Task: estimate the r2SCAN+rVV10 result for the reaction Si-O + HBr → Si-Br + H-O of one molecule with one Si-O bond in H-free amorphous silicon oxycarbide with 9 at.% C (Si42C10O64 model) (product of the attack on Si with 3 O and 1 C neighbours, at one 1.68 Å bond chosen for a low-lying transition state, the departing O joined to 2 Si at 125° to the bond) (remark: the glass is a bond-switching model).
Answer: Si–O distance (attacked atom to leaving atom) 3.58 Å, r(Si_attacked–Br_molecule) 2.24 Å, separation of the migrating hydrogen from the molecule-derived bromine 2.22 Å and leaving O–transferred H separation 0.97 Å

Task: estimate the r2SCAN+rVV10 result for the reaction Si-O + H2 → Si-H + H-O of one molecule with one Si-O bond in non-crystalline SiO2 of normal mass density from a bond-switching simulation (molecular precursor state at one 122° Si–O–Si bridge selected for a low transition state, bond to be broken 1.62 Å, 4 O on the attacked Si, 2 Si on the leaving O) (remark: the glass is a bond-switching model).
Answer: Si–O distance (attacked atom to leaving atom) 1.62 Å, interatomic distance from the attacked Si center to the attacking H of the reacting molecule 3.62 Å, r(attacking H···transferred H) 0.75 Å and leaving O–transferred H separation 2.74 Å